Crystal; Method; Remark; Result
single Zr adatom at a close-packed step on vicinal Ta(110); transition-state theory on PBEsol; "the same calculation in r2SCAN+rVV10 missed its lab check on barriers; the prefactor is assumed, and may be tenfold off"; "step-down rate per path via exchange with a step-edge atom at 25 °C 190 s⁻¹; step-down rate per path via exchange with a step-edge atom at 100 °C 19000 s⁻¹; step-down rate per path via exchange with a step-edge atom at 250 °C 3.5e+06 s⁻¹; step-down rate per path via exchange with a step-edge atom at 400 °C 6.5e+07 s⁻¹"
a single Sb adatom at an A step (with a square microfacet) of Pd(111); transition-state theory on r2SCAN+rVV10 with PBEsol's prefactor; "this method missed its lab check on barriers; the slab's magnetism may be an artefact; the prefactor is assumed, and may be tenfold off"; "step-down rate per path via exchange with a step-edge atom at 25 °C 3.5e+10 s⁻¹; step-down rate per path via exchange with a step-edge atom at 100 °C 8e+10 s⁻¹"
isolated Mg adatom at the B-type step (triangular microfacet) on Cu(111); transition-state theory on r2SCAN+rVV10; "this method missed its lab check on barriers; the prefactor is assumed, and may be tenfold off"; "step-down rate per path via exchange with a step-edge atom at 25 °C 1.2e+07 s⁻¹; step-down rate per path via exchange with a step-edge atom at 100 °C 1.4e+08 s⁻¹; step-down rate per path via exchange with a step-edge atom at 250 °C 2.1e+09 s⁻¹; step-down rate per path via exchange with a step-edge atom at 400 °C 9.7e+09 s⁻¹"
isolated Ir adatom at the A step of stepped Ti(0001) (square microfacet); transition-state theory on RPBE with PBEsol's prefactor; "the same calculation in r2SCAN+rVV10 missed its lab check on barriers; the adatom is metastable, as it's lower once it enters or rearranges the surface; the prefactor is assumed, and may be tenfold off"; "step-down rate per path via exchange with a step-edge atom at 25 °C 300 s⁻¹; step-down rate per path via exchange with a step-edge atom at 100 °C 29000 s⁻¹; step-down rate per path via exchange with a step-edge atom at 250 °C 5.2e+06 s⁻¹; step-down rate per path via exchange with a step-edge atom at 400 °C 9.2e+07 s⁻¹"
isolated Pd adatom at the B-type step (triangular microfacet) on Au(111); transition-state theory on r2SCAN+rVV10; "this method missed its lab check on barriers; the prefactor is assumed, and may be tenfold off"; "step-down rate per path via exchange with a step-edge atom at 25 °C 1.3e+08 s⁻¹; step-down rate per path via exchange with a step-edge atom at 100 °C 9.3e+08 s⁻¹; step-down rate per path via exchange with a step-edge atom at 250 °C 8.7e+09 s⁻¹; step-down rate per path via exchange with a step-edge atom at 400 °C 3e+10 s⁻¹"
isolated Al adatom at the A step of stepped Hf(0001) (square microfacet); transition-state theory on RPBE with PBEsol's prefactor; "the same calculation in r2SCAN+rVV10 missed its lab check on barriers; the program warned about an electronic state; the slab's magnetism may be an artefact; the prefactor is assumed, and may be tenfold off"; "step-down rate per path via exchange with a step-edge atom at 25 °C 230000 s⁻¹; step-down rate per path via exchange with a step-edge atom at 100 °C 7.2e+06 s⁻¹; step-down rate per path via exchange with a step-edge atom at 250 °C 3.6e+08 s⁻¹; step-down rate per path via exchange with a step-edge atom at 400 °C 3.1e+09 s⁻¹"
single Ir adatom at an A-type step on Ir(111) with Co in every other edge site; transition-state theory on r2SCAN+rVV10 with PBEsol's prefactor; "this method missed its lab check on barriers; the adatom is metastable, as it's lower once it enters or rearranges the surface; the added element's arrangement is assumed; the prefactor is assumed, and may be tenfold off"; step-down rate per path via exchange with a step-edge atom at 25 °C 2.3e+09 s⁻¹
single Al adatom at a B-type step on Al(111) with Co in every other edge site; transition-state theory on RPBE with PBEsol's prefactor; "the same calculation in r2SCAN+rVV10 missed its lab check on barriers; the adatom is metastable, as it's lower once it enters or rearranges the surface; the clean slab's structure differs between functionals; the added element's arrangement is assumed; the prefactor is assumed, and may be tenfold off; only a scale, as the barrier is under 3 kT"; "step-down rate per path via exchange with a step-edge atom at 25 °C 2e+12 s⁻¹; step-down rate per path via exchange with a step-edge atom at 100 °C 2.4e+12 s⁻¹; step-down rate per path via exchange with a step-edge atom at 250 °C 3e+12 s⁻¹; step-down rate per path via exchange with a step-edge atom at 400 °C 3.4e+12 s⁻¹"
isolated Pt adatom at the A step of stepped Zr(0001) (square microfacet); transition-state theory on r2SCAN+rVV10 with PBEsol's prefactor; "this method missed its lab check on barriers; the slab's magnetism may be an artefact; the prefactor is assumed, and may be tenfold off"; "step-down rate per path via exchange with a step-edge atom at 25 °C 5.4e+06 s⁻¹; step-down rate per path via exchange with a step-edge atom at 100 °C 7.2e+07 s⁻¹; step-down rate per path via exchange with a step-edge atom at 250 °C 1.4e+09 s⁻¹; step-down rate per path via exchange with a step-edge atom at 400 °C 7.2e+09 s⁻¹"
isolated Hf adatom at the B-type step (triangular microfacet) on Pt(111); transition-state theory on PBEsol; "the same calculation in r2SCAN+rVV10 missed its lab check on barriers; the adatom is metastable, as it's lower once it enters or rearranges the surface; the prefactor is assumed, and may be tenfold off"; step-down rate per path via exchange with a step-edge atom at 25 °C 1.1e+11 s⁻¹
isolated In adatom at the A step of stepped Ag(111) (square microfacet); transition-state theory on RPBE with r2SCAN+rVV10's prefactor; "the same calculation in r2SCAN+rVV10 missed its lab check on barriers; the prefactor is assumed, and may be tenfold off"; "step-down rate per path via exchange with a step-edge atom at 25 °C 6.6e+08 s⁻¹; step-down rate per path via exchange with a step-edge atom at 100 °C 2.8e+09 s⁻¹; step-down rate per path via exchange with a step-edge atom at 250 °C 1.5e+10 s⁻¹; step-down rate per path via exchange with a step-edge atom at 400 °C 3.7e+10 s⁻¹"
single Mo adatom at a close-packed step on vicinal V(110); transition-state theory on RPBE with PBEsol's prefactor; "the same calculation in r2SCAN+rVV10 missed its lab check on barriers; the adatom is metastable, as it's lower once it enters or rearranges the surface; the prefactor is assumed, and may be tenfold off"; step-down rate per path via exchange with a step-edge atom at 25 °C 4.9e+10 s⁻¹